Simulation summary

Formula, Symmetry, System, Method, Remark, Result
SiO2 on Si(001) under 1.5% biaxial tension, -, O atom (bonded to 2 Si at 1.63 to 1.64 Å with an angle of 133°; 2.5 Å from the defect's centre; 2.8 Å into the amorphous SiO2 from the interface) at an O vacancy (charge 0; 2.6 Å into the amorphous SiO2 from the interface) in a stack, HSE06 ΔSCF, atoms' shifts narrowly missed their lab check; one small model of the interface, ΔBE(O 1s) vs. the interior mean of defect-free amorphous SiO2 -0.51 eV
amorphous InGaZnO4 cooled from the melt at 3 K/ps, -, "O atom (neighbours Ga at 1.91 Å (which has 5 O), In at 2.07 Å (5 O), In at 2.12 Å (5 O); 2.42 Å from the defect) at an O vacancy (charge +2; the missing O was bonded to 3 In and 1 Zn; nearest metals In at 2.2 Å, In at 2.3 Å, In at 2.6 Å, Zn at 2.7 Å and Ga at 3.1 Å)", HSE06 ΔSCF on r2SCAN geometries, "not checked against measurements; a learned potential made the glass; without the cell's charged background, about 0.2 eV higher per unit of positive charge", O 1s core-level shift (CLS) from the mean O binding energy in the pristine film 0.11 eV
amorphous In-Ga-Zn oxide (In:Ga:Zn = 2:3:1), -, "O atom (neighbours Ga at 1.83 Å (which has 4 O), Ga at 1.84 Å (4 O), Zn at 2.06 Å (4 O)), defect-free, quenched sample 1", LAK ΔSCF on r2SCAN geometries, not checked against measurements; a learned potential made the glass, O 1s core-level shift (CLS) from the mean O binding energy in the pristine film 0.37 eV
alpha-quartz SiO2, P3221, "nearest-neighbor v_{O}–v_{O} pair, charge +2, atom: O with 3 Si at 1.77 to 1.81 Å, 1.8 Å from the defect", r2SCAN ΔSCF, such values missed their lab check; an unsure alignment, "O 1s BE shift vs. pristine crystal 3.52 eV; initial-state component of the oxygen 1s XPS chemical shift, referenced to the defect-free host 3.89 eV"
amorphous Al2O3 film on a monolayer of WSe2, -, O atom (bonded to 1 H at 0.97 Å and 2 Al at 1.84 to 1.96 Å; 1.3 Å into the amorphous Al2O3 from the interface) in a stack, HSE06 ΔSCF on HSE06+D3(BJ) geometries, atoms' shifts narrowly missed their lab check; one small model of the interface, core-level shift (CLS) of O 1s from its mean binding energy at interior sites of the amorphous Al2O3 1.44 eV
non-crystalline Ga-Zn oxide of metal composition Ga:Zn = 2:1, -, "O atom (of a hydroxyl; neighbours Ga at 1.85 Å (which has 4 O), Ga at 1.97 Å (4 O); H at 0.984 Å; 0.98 Å from the defect) at interstitial H (charge -1; as a hydroxyl; nearest metals Ga at 2.5 Å, Ga at 2.5 Å, Zn at 2.9 Å, Ga at 3.0 Å and Ga at 3.2 Å)", LAK ΔSCF on r2SCAN geometries, "a learned potential made the glass; metals trap two of the electrons, and in HSE06 such forms are almost never as stable as charge +1; includes a lasting rearrangement of the glass; without the cell's charged background, about 0.2 eV higher per unit of positive charge", O 1s core-level shift (CLS) from the mean O binding energy in the pristine film 1.65 eV
Al2O3 on In0.5Ga0.5As(001) (cation-term.), -, O atom (bonded to 4 Al at 1.76 to 2.28 Å; 6.3 Å into the amorphous Al2O3 from the interface) in a stack, r2SCAN ΔSCF on HSE06 geometries, atoms' shifts narrowly missed their lab check; one small model of the interface; the alloy is an ordered stand-in, core-level shift (CLS) of O 1s from its mean binding energy at interior sites of the amorphous Al2O3 -0.39 eV
amorphous InGaZnO_x (In/Ga/Zn molar ratio 1/2/1), -, "O atom (neighbours Ga at 1.81 Å (which has 4 O), Ga at 1.89 Å (5 O), Zn at 2.07 Å (5 O), Zn at 2.43 Å (5 O); 2.55 Å from the defect) at an O vacancy holding one H (charge -1; as H on metal; the missing O was bonded to 1 In, 2 Ga and 1 Zn; nearest metals Ga at 1.6 Å, In at 1.8 Å, Ga at 2.1 Å, Zn at 2.6 Å and Zn at 3.6 Å)", r2SCAN ΔSCF, "not checked against measurements; a learned potential made the glass; metals trap two of the electrons, and in HSE06 such forms are almost never as stable as charge +1; without the cell's charged background, about 0.2 eV higher per unit of positive charge", O 1s core-level shift (CLS) from the mean O binding energy in the pristine film -0.71 eV
a-Y2O3/a-SiO2 stack, -, O atom (bonded to 1 Si at 1.65 Å and 3 Y at 2.22 to 2.62 Å; 1.0 Å into the amorphous Y2O3 from the interface) in a stack, r2SCAN ΔSCF on HSE06 geometries, atoms' shifts narrowly missed their lab check; one small model of the interface, core-level shift (CLS) of O 1s from its mean binding energy at interior sites of the amorphous Y2O3 1.48 eV
diamond-cubic Ge, -, "nearest-neighbor F_{i}–O_{i} pair, at the measured lattice, charge +1, atom: O with 2 Ge at 1.78 to 1.83 Å, part of the defect", PBEsol ΔSCF on r2SCAN geometries, such values missed their lab check; one k-point can split like atoms by about 0.3 eV, O 1s core-level binding energy shift relative to interstitial O in charge state 0 0.54 eV
alpha-Al2O3, -, "nearest-neighbor C_{Al}–H_{i} pair, charge 0, atom: O with 1 C at 1.45 Å and 3 Al at 1.92 to 2.23 Å, 1.4 Å from the defect", PBEsol ΔSCF on r2SCAN geometries, such values missed their lab check, O 1s BE shift vs. pristine crystal 1.30 eV
(001)-oriented monoclinic HfO2 on amorphous SiO2, -, O atom (bonded to 2 Si at 1.69 to 1.70 Å and 1 Hf at 2.33 Å; 0.6 Å into the amorphous SiO2 from the interface) in a stack, PBEsol ΔSCF on HSE06 geometries, atoms' shifts narrowly missed their lab check; one small model of the interface; includes this model's interface dipole, ΔE_B(O 1s) relative to the average inside monoclinic HfO2 2.00 eV; initial-state part of the O 1s shift (relative to the mean line inside the monoclinic HfO2) 1.03 eV; final-state (screening) part of the O 1s shift (relative to the mean line inside the monoclinic HfO2) 0.97 eV
HfO2/SiO2 on Si(001) (model 2), -, mean line of the regular O atoms inside the amorphous HfO2 in a stack, PBEsol ΔSCF on HSE06 geometries, one small model of the interface; includes this model's interface dipole, O 1s core-electron binding-energy shift ΔE_b against the interior average of the amorphous SiO2 on the top face of the channel -1.64 eV
amorphous Ga2O3, -, "O atom (neighbours Ga at 1.84 Å (which has 5 O), Ga at 1.86 Å (4 O), Ga at 1.88 Å (5 O); 2.57 Å from the defect) at interstitial H (charge -1; as H on metal; nearest metals Ga at 1.6 Å, Ga at 2.8 Å, Ga at 2.9 Å, Ga at 3.0 Å and Ga at 3.2 Å)", r2SCAN ΔSCF, "not checked against measurements; a learned potential made the glass; usually not the lowest form at this charge; without the cell's charged background, about 0.2 eV higher per unit of positive charge", O 1s core-level shift (CLS) from the mean O binding energy in the pristine film -0.33 eV
amorphous In-Ga oxide (In:Ga = 2:1), -, "O atom (of a hydroxyl; neighbours Ga at 1.91 Å (which has 5 O), Ga at 2.08 Å (5 O), In at 2.52 Å (6 O); H at 0.978 Å; 0.98 Å from the defect) at interstitial H (charge +1; as a hydroxyl; nearest metals Ga at 2.4 Å, In at 2.4 Å, Ga at 2.6 Å, Ga at 2.6 Å and In at 2.8 Å)", LAK ΔSCF on r2SCAN geometries, "a learned potential made the glass; includes a lasting rearrangement of the glass; without the cell's charged background, about 0.2 eV higher per unit of positive charge", O 1s core-level shift (CLS) from the mean O binding energy in the pristine film 1.94 eV
amorphous In-Ga-Zn oxide (In:Ga:Zn = 3:1:2), -, "O atom (of a hydroxyl; neighbours In at 2.16 Å (which has 6 O), In at 2.17 Å (6 O), Zn at 2.25 Å (5 O); H at 0.981 Å; 0.98 Å from the defect) at interstitial H (charge -1; as a hydroxyl; nearest metals Zn at 2.2 Å, In at 2.5 Å, In at 2.7 Å, Ga at 3.3 Å and Ga at 3.3 Å)", r2SCAN ΔSCF, "a learned potential made the glass; the structure isn't a minimum in HSE06; it may ionize in a larger cell; metals trap two of the electrons, and in HSE06 such forms are almost never as stable as charge +1; includes a lasting rearrangement of the glass; without the cell's charged background, about 0.2 eV higher per unit of positive charge", O 1s core-level shift (CLS) from the mean O binding energy in the pristine film 1.65 eV
"bare NiSi (010) substrate (Pnma axes, b < a, c)", -, "O atom (bonded to Si and 2 Ni of the surface) of reacted O3 (split into O (on Si) and 2 × O (on Ni and Si)), 0.89 nm⁻² coverage", RPBE ΔSCF on r2SCAN+rVV10 geometries, "not checked against measurements; the thin slab distorts; the surface is metastable, as it has a lower form; other products may be lower", "ΔE_B(O 1s) vs. O bonded to O in O3(g), Φ of the adsorbate-free surface added -6.72 eV"
"bare, unpassivated (-111) surface of the monoclinic polymorph of ZrO2", -, "O atom (in C2H3O2; bonded to C, and to Zr of the surface; one of 2 alike) of reacted acetic acid (split into C2H3O2 (on Zr) and H (on O)), 0.75 nm⁻² coverage", r2SCAN ΔSCF on r2SCAN+rVV10 geometries, not checked against measurements; other products may be lower, O 1s binding energy shift relative to O bonded to C in gas-phase AcOH -1.07 eV; initial-state contribution to the O 1s core-level shift relative to O bonded to C in gas-phase AcOH 0.91 eV; screening contribution to the O 1s binding energy shift with respect to O bound to C in gaseous AcOH -1.98 eV
amorphous InGaZnO_x (In/Ga/Zn molar ratio 1/3/6), -, "O atom (of a hydroxyl; neighbours Zn at 1.98 Å (which has 4 O), In at 2.13 Å (5 O); H at 0.970 Å; 0.97 Å from the defect) at an O vacancy holding two H (charge +2; as one H on metal and a hydroxyl; the missing O was bonded to 1 Ga and 3 Zn; nearest metals Ga at 1.8 Å, Zn at 2.1 Å, Zn at 2.3 Å, Zn at 2.8 Å and Zn at 3.3 Å)", r2SCAN ΔSCF, "a learned potential made the glass; the structure isn't a minimum in HSE06; without the cell's charged background, about 0.2 eV higher per unit of positive charge", O 1s core-level shift (CLS) from the mean O binding energy in the pristine film 1.16 eV
amorphous InGaZnO_x (In/Ga/Zn molar ratio 1/1/2), -, "O atom (neighbours Ga at 1.89 Å (which has 4 O), Zn at 1.99 Å (4 O), In at 2.07 Å (5 O), Zn at 2.29 Å (5 O)), pristine, quenched model 1", LAK ΔSCF on r2SCAN geometries, not checked against measurements; a learned potential made the glass, O 1s core-level shift (CLS) from the mean O binding energy in the pristine film 0.16 eV
2H-WSe2, -, "nearest-neighbor Cl_{Se}–O_{Se} pair, 2H polytype, at the measured lattice, charge +1, atom: O with 3 W at 2.06 to 2.07 Å, part of the defect", PBEsol ΔSCF on r2SCAN geometries, such values missed their lab check, O 1s core-level binding energy shift relative to substitutional O on the Se site in charge state 0 0.57 eV
amorphous Al2O3 film with TiN(001) top and bottom electrodes and 5.2 × 10¹⁴ cm⁻² of extra oxygen, -, O atom (bonded to 1 Ti at 1.80 Å and 2 Al at 1.88 to 1.96 Å; 1.9 Å into the amorphous Al2O3 from the electrode's outer plane) in a stack, LAK ΔSCF on r2SCAN geometries, "atoms' shifts narrowly missed their lab check; one small model of the interface; the stack has a lower, rebuilt form; the shift's zero is unsure by a few tenths of an eV", ΔE_B(O 1s) relative to the a-Al2O3 average taken 3–5.5 Å from the metal electrode -0.83 eV
Si0.5Ge0.5(100)-(2×1) slab whose dimer atoms each carry one H, -, "O atom (in Cl2HMoO; bonded to Mo) of reacted MoO2Cl2 (split into Cl2HMoO (with H from the slab, on Ge) and O (on Si)), 0.82 nm⁻² coverage", PBEsol ΔSCF on r2SCAN+rVV10 geometries, "not checked against measurements; one random arrangement of the alloy; other products may be lower; less sure, as electrons probably drifted into a level that the hole pulls down", O 1s binding energy shift relative to O bonded to Mo in gas-phase MoO2Cl2 -2.34 eV
amorphous In-Ga-Zn oxide (In:Ga:Zn = 4:2:3), -, "O atom (neighbours Zn at 1.87 Å (which has 4 O), In at 2.04 Å (5 O), In at 2.12 Å (5 O)), defect-free, quenched sample 6", LAK ΔSCF on r2SCAN geometries, not checked against measurements; a learned potential made the glass, O 1s core-level shift (CLS) from the mean O binding energy in the pristine film -0.36 eV
non-crystalline Ga-Zn oxide of metal composition Ga:Zn = 1:1, -, "O atom (neighbours Ga at 1.82 Å (which has 4 O), Ga at 1.83 Å (4 O), Ga at 2.19 Å (5 O); 2.4 Å from the defect) at interstitial H (charge -1; as H on metal; nearest metals Ga at 1.6 Å, Ga at 2.2 Å, Ga at 3.0 Å, Zn at 3.1 Å and Zn at 3.3 Å)", r2SCAN ΔSCF, "not checked against measurements; a learned potential made the glass; usually not the lowest form at this charge; without the cell's charged background, about 0.2 eV higher per unit of positive charge", O 1s core-level shift (CLS) from the mean O binding energy in the pristine film -0.23 eV
amorphous Al2O3 film on a monolayer of MoS2, -, O atom (bonded to 1 S at 1.53 Å and 1 Al at 1.87 Å with an angle of 149°; 0.0 Å from the defect's centre; 0.2 Å into the amorphous Al2O3 from the interface) at an O dangling bond (backed by one Al) (charge +1; 0.2 Å into the amorphous Al2O3 from the interface) in a stack, PBEsol ΔSCF on HSE06+D3(BJ) geometries, atoms' shifts narrowly missed their lab check; one small model of the interface; atoms move off their sites, "O 1s binding energy shift with respect to the same atom without the defect 0.81 eV; initial-state component of the O 1s CLS vs. the same atom in the defect-free cell 2.09 eV; ΔE_B^final(O 1s), screening term only, vs. the same atom without the defect -1.28 eV"
"bare, unpassivated (001) surface of the monoclinic polymorph of HfO2", -, "O atom (bonded to H and C, and to 2 Hf of the surface; donating an H bond to O) of intact adsorbed EtOH, 0.95 nm⁻² coverage", r2SCAN ΔSCF on r2SCAN+rVV10 geometries, "not checked against measurements; the surface is metastable, as it has a lower form; at best metastable, as a reacted form is lower", core-level O 1s binding-energy shift (relative to O bonded to H and C in gaseous EtOH) 0.59 eV; initial-state part of the O 1s shift (relative to O bonded to H and C in gaseous EtOH) 2.84 eV; final-state (screening) part of the O 1s shift (relative to O bonded to H and C in gaseous EtOH) -2.25 eV
"Mo(110), with half a layer of O in threefold hollows (2×1)", -, "O atom (in CO; bonded to C) of reacted tricarbonyl(2,3-dimethylbutadiene)ruthenium (split into C8H10O2Ru (on Mo and O) and CO (on Mo)), coverage 0.89 per nm²", RPBE ΔSCF on r2SCAN+rVV10 geometries, not checked against measurements; other products may be lower, "O 1s core-level shift relative to O bonded to C in gas-phase Ru(dmbd)(CO)3, with the work function of the adsorbate-free surface added -2.77 eV"
amorphous InGaZnO_x (In/Ga/Zn molar ratio 1/3/2), -, "O atom (neighbours Ga at 1.92 Å (which has 4 O), Ga at 1.99 Å (4 O), Ga at 2.07 Å (5 O), Zn at 2.16 Å (4 O)), pristine, quenched model 5", r2SCAN ΔSCF, not checked against measurements; a learned potential made the glass, O 1s core-level shift (CLS) from the mean O binding energy in the pristine film 0.67 eV
bare (110) face of RuAl, -, "O atom (in CO; bonded to C) of reacted Co(CO)3(NO) (split into C2CoNO3 (on Al and Ru) and CO (on Ru)), 1.00 nm⁻² coverage", r2SCAN ΔSCF on r2SCAN+rVV10 geometries, not checked against measurements; other products may be lower, "chemical shift of the oxygen 1s binding energy relative to oxygen bonded to carbon in Co(CO)3(NO) vapour, corrected by adding the work function of the adsorbate-free surface -3.64 eV; O 1s XPS shift due to initial-state effects, relative to C-bound O in Co(CO)3(NO) vapor, after adding the work function of the surface without adsorbate -1.03 eV; screening term in ΔE_B(O 1s) relative to C-bound O in Co(CO)3(NO)(g), with the adsorbate-free work function φ added to the Fermi-referenced E_B -2.61 eV"
amorphous InGaZnO_x (In/Ga/Zn molar ratio 2/2/1), -, "O atom (of a hydroxyl; neighbours Zn at 1.93 Å (which has 4 O), In at 2.13 Å (6 O), In at 2.29 Å (5 O); H at 1.044 Å; 1.04 Å from the defect) at interstitial H (charge -1; as a hydroxyl; nearest metals Zn at 2.3 Å, Ga at 2.4 Å, Ga at 2.4 Å, In at 2.8 Å and In at 2.9 Å)", r2SCAN ΔSCF, "a learned potential made the glass; it may ionize in a larger cell; metals trap two of the electrons, and in HSE06 such forms are almost never as stable as charge +1; without the cell's charged background, about 0.2 eV higher per unit of positive charge", O 1s core-level shift (CLS) from the mean O binding energy in the pristine film 0.08 eV
"Ir(111)-(2×2)-O (θ = 1/4, fcc sites)", -, "O atom (bonded to Ru) of intact adsorbed RuO4, 0.98 nm⁻² coverage", RPBE ΔSCF on r2SCAN+rVV10 geometries, not checked against measurements; a bond of the surface opens, "chemical shift of the oxygen 1s binding energy relative to oxygen bonded to ruthenium in RuO4 vapour, corrected by adding the work function of the adsorbate-free surface -4.31 eV"